| crystal | space group | system | method | result |
|---|---|---|---|---|
| Mg3Pd4Cd2 | P-3m1 | - | LDA | density of states within about 0.2 eV of the Fermi energy 0.349 states/eV per atom |
| Hf5Zn | P4/mmm | - | LDA | density of states within about 0.2 eV of the Fermi energy 1.181 states/eV per atom |
| Ag5Cu3 | P2/m | ε_biax = +1.6% in the (001) plane | LDA | density of states within about 0.2 eV of the Fermi energy 0.312 states/eV per atom |
| LiCo2Si | Fm-3m | - | HSE06 | density of states within about 0.2 eV of the Fermi energy 0.246 states/eV per atom; mean Fermi velocity ⟨v_F⟩ 8.291 10⁵ m/s |
| Ca2Zn4AlGa3 | C222 | - | LDA | density of states within about 0.2 eV of the Fermi energy 0.320 states/eV per atom |
| CuCrTe2 | R-3m | 4 GPa | r²SCAN | density of states within about 0.2 eV of the Fermi energy 0.136 states/eV per atom; electron spin polarization in an energy window around E_F 88.07 %; highest spin moment of any atom 3.161 Bohr magnetons |
| CaMgSn2Al | I-4m2 | - | optPBE-vdW | density of states within about 0.2 eV of the Fermi energy 0.338 states/eV per atom |
| CoPd5 | P-6m2 | -0.8% biaxial strain in the (0001) plane | PBEsol | density of states within about 0.2 eV of the Fermi energy 1.408 states/eV per atom; electron spin polarization in an energy window around E_F -39.11 %; highest spin moment of any atom 2.037 Bohr magnetons; orbital moment m_orb of the most strongly magnetic element 0.105 Bohr magnetons; strain energy 2.142 meV atom⁻¹; avg. in-plane stress (+ = tension) -2.914 GPa |
| SmNiSi | I4_1md | - | HSE06 | density of states within about 0.2 eV of the Fermi energy 0.538 states/eV per atom; electron spin polarization in an energy window around E_F 16.63 %; highest spin moment of any atom 5.114 Bohr magnetons |
| TiTaSTe3 | P3m1 | - | HSE06 | density of states within about 0.2 eV of the Fermi energy 0.521 states/eV per atom |
| Rb2CoF4 | I4/mmm | uniaxially strained by +2% along [110] | r²SCAN | density of states within about 0.2 eV of the Fermi energy 0.635 states/eV per atom; electron spin polarization in an energy window around E_F -100 %; highest spin moment of any atom 2.749 Bohr magnetons; axial stress under uniaxial loading (tensile positive) 1.350 GPa |
| Ni3In | P6_3/mmc | - | HSEsol | density of states within about 0.2 eV of the Fermi energy 0.341 states/eV per atom; electron spin polarization in an energy window around E_F -12.49 %; highest spin moment of any atom 0.568 Bohr magnetons |